Simulation summary

According to r²SCAN, neutral antisite nickel on the palladium sublattice (NiPd) in cubic PdNiIn2 (Fm-3m, cubic) (32 atoms/cell) has a mean outward shift of the defect site's first shell of neighbours of -0.053 Å and a largest shift of a host atom of 0.053 Å.
At the HSE level, tetragonal CrPd14Ag (P4/mmm, tetragonal) shows a density of states within about 0.4 eV of the Fermi level of 0.599 states/eV per atom, a spin polarisation near the Fermi level of -54.63 % and a largest spin moment on one atom of 3.543 μB.
At the PET-OMat-S (machine-learned potential) level, monoclinic Ca3Hf2TaN6 (C2/m, monoclinic) shows an energy of formation of -1.54 eV per atom.
At the LDA level, a neutral germanium-site vacancy (VGe) (8-fold site) in tetragonal CaZn4Ge3 (P4/mmm, tetragonal) (32 atoms/cell) (remark: doubtful) shows a density of states within about 0.4 eV of the Fermi level of 0.259 states/eV per atom.
At the HSE level, monoclinic FeTa2O6(0 1 0) (C2/m, monoclinic) (3.8 Å thick film) shows a largest spin moment on one atom of 3.484 μB.
According to SevenNet-0 (machine-learned potential), monoclinic Sr4Ni4Sn7Si (Cm, monoclinic) has an energy of formation of -0.51 eV per atom.
At the HSE level, the (110) surface of Ta5Mn4Fe (P4/mmm) (4.3 Å film) (remark: doubtful) shows a spin polarisation near the Fermi level of -25.56 %.
At the SOGGA level, rhombohedral Ca4Ag3Bi (R-3m, rhombohedral) shows an energy of formation of -0.40 eV per atom.
At the rev-vdW-DF2 level, monoclinic SbSeS (Cm, monoclinic) (remark: doubtful: it includes the strain energy of another functional's geometry) shows an energy of mixing from SbSe2 and SbS2 in the C2/m structure of 10.02 meV/atom.
According to rMS-RPBEl, tetragonal Fe8Si(1 1 0) (I4/mmm, tetragonal) (10.3 Å thick film) has a density of states within about 0.2 eV of the Fermi level of 0.875 states/eV per atom, a spin polarisation near the Fermi level of -35.91 % and a largest spin moment on one atom of 2.749 μB.
According to GGA-PBEsol, orthorhombic Y7Ni2TeSe (Imm2, orthorhombic) has an energy of formation of -0.77 eV per atom.
According to r²SCAN, an arsenic atom occupying an aluminum lattice site (AsAl) (next to 1 N) in rhombohedral Al8C3N4 (R-3m, rhombohedral) (1 in every 24 substituted) has a lattice constant a of 3.227 Å, a lattice constant c of 55.79 Å, a mean distance from the doped site to its nearest neighbour of 1.888 Å and a change in volume per atom of 1.391 %.
At the r²SCAN level, monoclinic Ca2YLu3O8 (Cm, monoclinic) shows a density of 7.157 g/cm³, a mean distance to the nearest neighbour of 2.221 Å, a lattice constant a of 10.84 Å, a lattice constant b of 3.257 Å, a lattice constant c of 10.81 Å and a β of the conventional cell of 90.16 °.
At the HSE level, the (010) surface of HfZr2N (Immm) (8.8 Å film) (remark: doubtful: it includes the strain energy of another functional's geometry) shows a surface energy of 1.80 J/m².
At the r²SCAN level, neutral antisite tungsten on the manganese sublattice (WMn) in cubic WMn2 (Fd-3m, cubic) (24 atoms/cell) shows a mean outward shift of the defect site's first shell of neighbours of 0.071 Å and a largest shift of a host atom of 0.071 Å.
At the rVV10 level, an ultrathin sheet of rhombohedral MgSnGe2O6 (R3, rhombohedral) (3-layer) (remark: doubtful) shows an electron affinity of 2.76 eV.
According to LDA, monoclinic Ga4TeSe2S (Pm, monoclinic) has a volume of 24.7 Å³ per atom.
According to r2SCAN+D3(BJ), a neutral arsenic-site vacancy (VAs) (next to 1 Ga and 3 In) in monoclinic In6GaP4As3 (Cm, monoclinic) (42 atoms/cell) (remark: doubtful: the moment doesn't fit the electron count, so bands are partly filled on this k-mesh) has a net spin moment of the cell of 0.875 μB and a largest spin moment on one atom of 0.094 μB.
At the MACE-MPA-0 (machine-learned potential) level, monoclinic Ba2HfZrSn4O14 (C2, monoclinic) shows a bulk modulus of 68 GPa.
According to HSE, orthorhombic CuFeCoSnGe (Pmma, orthorhombic) has a net moment of 0.76 μB per atom.
According to r2SCAN+D3(BJ), an oxygen atom occupying a chlorine lattice site (OCl) (site 3 of 3) in triclinic TiN3Cl3 (P-1, triclinic) (16.7% O-doped) has a net spin moment of the cell of 1 μB and a largest spin moment on one atom of 0.241 μB.
At the rev-vdW-DF2 level, an iridium atom occupying a calcium lattice site (IrCa) in rock-salt CaO (Fm-3m, cubic) (1 in every 16 substituted) shows a net spin moment of the cell of 1 μB and a largest spin moment on one atom of 0.717 μB.
According to r²SCAN, a film with its surfaces parallel to the (110) planes of Ba3Zn2Ge4 (thickness: approx. 8 Å, indexing: ordered cell) has a density of states within about 0.2 eV of the Fermi level of 0.474 states/eV per atom.
At the r²SCAN level, a neutral fluorine-site vacancy (VF) in trigonal SrSnF6 (P312, trigonal) (24-atom cell, chemical potentials of the pure elements) shows a defect formation energy of 5.12 eV.